Formula  Space group  System  Theory  Result
ZnGeO3  P-1  -  DFT (r2SCAN)  density 4.527 g/cm³; mean distance to the nearest neighbour 1.802 Å; lattice constant a 5.250 Å; lattice constant b 5.415 Å; lattice constant c 5.806 Å; mean distance from the Ge site to its 5 nearest neighbours 1.848 Å
In₃As₂Sb  No. 157  -  DFT-PBEsol  lowest optical phonon at the zone centre (negative if imaginary) 33.85 cm⁻¹; mean lattice thermal conductivity at 300 K 9.189 W/(m K); lattice thermal conductivity across the c axis at 300 K 9.069 W/(m K); lattice thermal conductivity along the c axis at 300 K 9.429 W/(m K); mean lattice thermal conductivity at 300 K with a single isotope of each element 9.210 W/(m K)
Ti2TaRh  P4/mmm  -  LAK  volume 17 Å³/atom
ZnCu₂GeS₃Te  No. 8  [001]–[010] shear strain: +1.5%  SevenNet-l3i5+D3(BJ) (machine-learned potential)  energy relative to the unstrained cell 0.309 meV/atom; shear stress 0.331 GPa
YRuZnSi2  I-4m2  -  DFT-PBEsol  resistivity at 300 K 58 μΩ cm
La₂CaTe₃  No. 164  -  DFT (r2SCAN)  lowest optical phonon at the zone centre (negative if imaginary) 71.58 cm⁻¹
Bi₂Zn₃Sr₃AsH₃  No. 146  -  DFT (r2SCAN)  hole mass (harmonic mean over directions) 0.149 m_e; highest zone-centre vibration of the computed cell 1285 cm⁻¹; energy of mixing from SrZnBiH and SrZnAsH in the P3m1 structure 7.331 meV/atom
Pb₃CaTe₂Br₄  No. 6  -  r²SCAN+rVV10  electron effective mass 0.40 m_e
HfO (hafnium monoxide)  No. 189  -  MS2  volume 12 Å³/atom
BeMgO₂  No. 8  -  PET-OMAD-S (machine-learned potential)  volume 9 Å³/atom
Nb3Co2Cu  P-3m1  -  DFT (r2SCAN)  lattice constant a 4.292 Å; lattice constant c 5.341 Å; density 8.965 g/cm³; mean distance to the nearest neighbour 2.551 Å; shortest distance from Cu to its first shell of neighbours 2.671 Å; longest distance from Cu to its first shell of neighbours 2.878 Å
SnSr₂S₃  No. 15  -  PET-OMAD-S (machine-learned potential)  formation energy -1.6 eV/atom